Calculations on the loss of one O atom from adsorbed MoOCl4 to the Mo(321) surface, leaving MoCl4* and O*, at a NH precoverage of 10.8 per nm² (surface cell area 1.11 nm²) with harmonic transition-state theory on rev-vdW-DF2 (remark: this method missed its lab check on clean surfaces' barriers; the layer rearranges into a higher form than its reference, and a lower one may exist; a pose with a barely broken bond is lower; an adsorbed state may be short-lived; only an estimate, as no saddle converged; may be too fast, as any rise to the separated fragments isn't counted) yield a log10(k1/s⁻¹), forward step, T = 200 °C of 5.8, a log10(k1/s⁻¹), forward step, T = 300 °C of 7.0 and a log10(k1/s⁻¹), forward step, T = 400 °C of 7.8.

With harmonic transition-state theory on optB88-vdW//rev-vdW-DF2, we obtain for the reaction Rh(acac)3* → Rh(CH3C(O)CHC(CH2)O)(acac)2* + H* on Rh(111) precovered with 3.2 C2H5 per nm² (1.57 nm² cell, acac: acetylacetonate) (remark: the same calculation in rev-vdW-DF2 missed its lab check on clean surfaces' barriers; may be too fast, as any rise to the separated fragments isn't counted) a log10(k1/s⁻¹), forward step, T = 200 °C of 7.8, a log10(k1/s⁻¹), forward step, T = 300 °C of 8.8 and a log10(k1/s⁻¹), forward step, T = 400 °C of 9.5.

With harmonic transition-state theory on rev-vdW-DF2, we obtain for the reaction Ir(MeCp)(chd)* → Ir(MeCp)* + chd* on Ir(111) precovered with 5.6 NH per nm² (1.61 nm² cell, chd: 1,3-cyclohexadiene) (remark: this method missed its lab check on clean surfaces' barriers; the layer has a lower arrangement that the search missed; the search may have missed a lower arrangement of the layer; a lower path, on which other bonds change too, may exist; DFT didn't follow the whole path; may be too fast, as any rise to the separated fragments isn't counted) a log10(k1/s⁻¹), forward step, T = 200 °C of -6.3, a log10(k1/s⁻¹), forward step, T = 300 °C of -2.8, a log10(k1/s⁻¹), forward step, T = 400 °C of -0.3 and a log₁₀ of the reaction probability per gas-surface collision at 300 °C, without blocking by the layer of -12.5.